DFT results

1. gaseous PO2F, name: fluorodioxophosphorus: binary-encounter-Bethe (BEB) theory on Hartree-Fock orbitals with an ωB97M-V threshold (remark: not checked against measurements) total electron-impact ionization cross section at 200 eV 5.09 Å², total electron-impact ionization cross section at 500 eV 3.27 Å², total electron-impact ionization cross section at 1000 eV 2.06 Å²
2. AlN(10-10), with one NH2 on each top Al and one H on each top N, Al atom (in C4H10AlO; bonded to O and C, and to 2 N of the surface) of the adsorbed product of the step N-H* + AlMe2(OiPr) → N-AlMe(OiPr)* + CH4, coverage 1.08 per nm²: r2SCAN ΔSCF on r2SCAN+rVV10 geometries (remark: its lab check passed, but had no case like this; its calibration, in a metal, may not carry over; the product may have lower forms) core-level Al 2p3/2 binding energy (from the vacuum level of the adsorbate-free surface, calibrated to one measured line) 77.58 eV